First-principles data

With GGA-PBEsol, we obtain for InLiO6W2 (Fm-3m) a B0 of 224 GPa.